AlK3O3 [C2/m]
functional: a fit to the RPA's screening (on r2SCAN's bands)
range-separation parameter: 1.35 Å⁻¹

Sc6SeO12 [R-3]
functional: a fit to the RPA's screening (on r2SCAN's bands)
range-separation parameter: 1.46 Å⁻¹